We ran ωB97M-V//ωB97X-D3(BJ) on gaseous TeH (name: tellurium monohydride) and found that its Te 5p AO contribution to the ionized MO (vertical ionization) is 100 % and its rms radius of the hole orbital for vertical ionization is 1.6 Å.
We ran ωB97M-V//ωB97X-D3(BJ) on gaseous TeH(SiH3) (name: hydrido(silyl)tellurium) and found that its Te 5p AO contribution to the ionized MO (vertical ionization) is 94 %, its H 1s AO contribution to the ionized MO (vertical ionization) is 5 % and its rms radius of the hole orbital for vertical ionization is 1.7 Å.
When gaseous TeH(OSiMe3) (name: hydrido(trimethylsiloxo)tellurium) is calculated with ωB97M-V//ωB97X-D3(BJ), the Te 5p AO contribution to the ionized MO (vertical ionization) is 88 %, the O 2p AO contribution to the ionized MO (vertical ionization) is 9 % and the rms radius of the hole orbital for vertical ionization is 1.6 Å.
When gaseous TeMe(NHMe) (name: methyl(methylamido)tellurium) is calculated with ωB97M-V//ωB97X-D3(BJ), the Te 5p AO contribution to the ionized MO (vertical ionization) is 94 % and the rms radius of the hole orbital for vertical ionization is 1.6 Å.
We ran ωB97M-V//ωB97X-D3(BJ) on gaseous Te(SiH3)2 (name: bis(silyl)tellurium) and found that its Te 5p AO contribution to the ionized MO (vertical ionization) is 90 %, its H 1s AO contribution to the ionized MO (vertical ionization) is 9 % and its rms radius of the hole orbital for vertical ionization is 1.8 Å.
We ran ωB97M-V//ωB97X-D3(BJ) on gaseous Te(vinyl)Cl (name: chloro(vinyl)tellurium) and found that its Te 5p AO contribution to the ionized MO (vertical ionization) is 76 %, its C 2p AO contribution to the ionized MO (vertical ionization) is 16 %, its Cl 3p AO contribution to the ionized MO (vertical ionization) is 8 % and its rms radius of the hole orbital for vertical ionization is 1.9 Å.
We ran ωB97M-V//ωB97X-D3(BJ) on gaseous Te(tBu)F (name: (tert-butyl)fluorotellurium) and found that its Te 5p AO contribution to the ionized MO (vertical ionization) is 91 %, its F 2p AO contribution to the ionized MO (vertical ionization) is 6 % and its rms radius of the hole orbital for vertical ionization is 1.6 Å.